CaPdAs2 [P21/m]
functional: DFT-r2SCAN
DOS near E_F (about ±0.4 eV): 0.329 states/eV per atom

TiIrCoAl [F-43m], Cu_Ir, 1 out of 8
functional: DFT-PBEsol
substitution energy: 1.48 eV